Computed values

compound & symmetry & case & method & result \\
\hline
TiIr7 & Fm-3m & (001)-plane biaxial strain: +1% & HISS+SOC & calculated band gap 0.00 eV \\
NaHgSbSe4 & I-4 & - & HSE06 hybrid DFT & calculated band gap 2.08 eV \\
In4P2AsSb & P3m1 & (0001)-plane biaxial strain: -2% & r2SCAN meta-GGA & lattice constant a 4.228 Å; lattice constant c 14.39 Å; density 5.350 g/cm³; mean distance to the nearest neighbour 2.602 Å; shortest distance from Sb to its first shell of neighbours 2.724 Å; longest distance from Sb to its first shell of neighbours 2.824 Å \\
YIn3O6 & R3 & - & r2SCAN+rVV10 & formation energy -2.38 eV/atom \\